{"formula": "ferroelectric lithium tantalate", "sg": "R3c", "case": "Si interstitial", "xc": "HSE06 hybrid DFT", "remark": "the guest may have taken a host atom's site; this charge state isn't settled", "closest silicon–oxygen distance, charge state +4 [Å]": 1.78}
{"formula": "cubic scandia", "sg": "Ia3̄", "case": "Si interstitial", "xc": "HSE06 hybrid DFT", "closest silicon–oxygen distance, charge state +4 [Å]": 1.61, "closest silicon–oxygen distance, charge state +2 [Å]": 1.69, "closest silicon–oxygen distance, charge state 0 [Å]": 1.69, "closest silicon–oxygen distance, charge state -2 [Å]": 1.70}
{"formula": "rhombohedral YOF", "sg": "R-3m", "case": "interstitial Si", "xc": "r2SCAN meta-GGA", "remark": "the guest may have taken a host atom's site", "closest silicon–oxygen distance, charge state +4 [Å]": 1.63}
{"formula": "tausonite (STO)", "case": "Si interstitial", "xc": "HSE06 hybrid DFT", "closest silicon–oxygen distance, charge state +4 [Å]": 1.60}
{"formula": "anatase titanium dioxide", "sg": "I4₁/amd", "case": "Si interstitial", "xc": "HSE06 hybrid DFT", "closest silicon–oxygen distance, charge state +4 [Å]": 1.67}
{"formula": "PZT 50/50 (Pb₂ZrTiO₆)", "sg": "R3m", "case": "Si substituting for Zr", "xc": "r2SCAN meta-GGA", "closest silicon–oxygen distance, charge state +2 [Å]": 1.63, "Si off-site displacement, q = +2 [Å]": 0.68, "closest silicon–oxygen distance, charge state 0 [Å]": 1.64, "Si off-site displacement, q = 0 [Å]": 0.55}
{"formula": "HZO (HfZrO₄)", "sg": "P2₁", "case": "Si substituting for Hf, an ordered alloy", "xc": "DD-RSH-CAM", "remark": "this charge state isn't settled", "closest silicon–oxygen distance, charge state -1 [Å]": 1.65, "Si off-site displacement, q = -1 [Å]": 0.66, "closest silicon–oxygen distance, charge state -2 [Å]": 1.73, "Si off-site displacement, q = -2 [Å]": 0.55}
{"formula": "baddeleyite-type hafnia", "case": "Si substituting for Hf", "xc": "r2SCAN meta-GGA", "closest silicon–oxygen distance, charge state +1 [Å]": 1.65, "Si off-site displacement, q = +1 [Å]": 0.55, "closest silicon–oxygen distance, charge state 0 [Å]": 1.64, "Si off-site displacement, q = 0 [Å]": 0.54, "closest silicon–oxygen distance, charge state -1 [Å]": 1.66, "Si off-site displacement, q = -1 [Å]": 0.62}
{"formula": "α-quartz germania", "sg": "P3₁21", "case": "Si interstitial", "xc": "r2SCAN meta-GGA", "remark": "the guest may have taken a host atom's site; this charge state isn't settled", "closest silicon–oxygen distance, charge state +4 [Å]": 1.58, "closest silicon–oxygen distance, charge state +3 [Å]": 1.61, "closest silicon–oxygen distance, charge state +2 [Å]": 1.59}
{"formula": "YAG garnet", "case": "Si substituting for O", "xc": "HSE06 hybrid DFT", "closest silicon–oxygen distance, charge state +6 [Å]": 1.64, "Si off-site displacement, q = +6 [Å]": 2.40, "closest silicon–oxygen distance, charge state +4 [Å]": 1.68, "Si off-site displacement, q = +4 [Å]": 1.59, "closest silicon–oxygen distance, charge state +2 [Å]": 1.70, "Si off-site displacement, q = +2 [Å]": 1.35}
{"formula": "cubic lanthana", "sg": "Ia3̄", "case": "Si substituting for La, on the 24d site with 6 O neighbours at a mean 2.45 Å", "xc": "DD-RSH-CAM", "remark": "this charge state isn't settled", "closest silicon–oxygen distance, charge state +1 [Å]": 1.66, "Si off-site displacement, q = +1 [Å]": 0.39, "closest silicon–oxygen distance, charge state -1 [Å]": 1.72, "Si off-site displacement, q = -1 [Å]": 0.82}
{"formula": "wurtzite beryllium oxide", "case": "Si interstitial", "xc": "HSE06 hybrid DFT", "closest silicon–oxygen distance, charge state +4 [Å]": 1.73, "closest silicon–oxygen distance, charge state +2 [Å]": 1.69, "closest silicon–oxygen distance, charge state 0 [Å]": 1.61, "closest silicon–oxygen distance, charge state -1 [Å]": 1.67, "closest silicon–oxygen distance, charge state -2 [Å]": 1.68, "closest silicon–beryllium distance, charge state -4 [Å]": 1.97}